DFT results

Co3Ni5Si4 (P3m1) | DFT-PBEsol | energy of formation: -0.5 eV per atom
delafossite CuInO2 (R-3m), +4.5% shear strain between [1-100] and [11-20] | DFT-HSE06 | mean electron mass: 0.46 electron masses
Ba3BiAs4 (Immm), +0.75% uniaxial strain along [001] | DFT-r2SCAN | density of states within about 0.2 eV of the Fermi level: 0.316 states/eV per atom | energy relative to the unstrained cell: 0.230 meV/atom | uniaxial stress, positive in tension: 0.350 GPa
FeSnPb (Ima2), spins ferromagnetic | DFT-PBEsol | energy of formation: 0.2 eV per atom
HfVNi4 (Pmmn), on the lattice of VMoNi4 | HISS | density of states within about 0.4 eV of the Fermi level: 0.464 states/eV per atom
Y3AgO (P4/mbm) | PET-OMat-S (machine-learned potential) | bulk modulus: 77 GPa
PbSe2 (lead diselenide) (Pbcn) | DFT-PBEsol (remark: doubtful) | extinction coefficient at 589 nm: 1.697
Pb2MnNSb (P4/mmm) | DFT-PBEsol (remark: not the ground state) | density of states within about 0.2 eV of the Fermi level: 0.639 states/eV per atom | spin polarisation near the Fermi level: -8.23 % | largest spin moment on one atom: 3.434 μB
ScRh4Al3 (R-3m) | DFT-r2SCAN | energy of formation: -1.2 eV per atom
N (elemental nitrogen) (Cmcm), at 4.5 GPa | HSE06+D3 | longest distance from N to its first shell of neighbours: 1.101 Å | change in volume: -31.38 %
K2HgSiTe4 (I-42m), -0.75% uniaxial strain along [001] | DFT-HSE06 | lattice constant a: 8.675 Å | lattice constant c: 7.217 Å | density: 4.997 g/cm³ | mean distance to the nearest neighbour: 2.843 Å | shortest distance from K to its first shell of neighbours: 3.598 Å | longest distance from K to its first shell of neighbours: 3.843 Å
ordered K0.5Rb0.5CdIrCl6 (C2), +2% uniaxial strain along [100], other dimensions held | r2SCANh | calculated band gap: 3.5 eV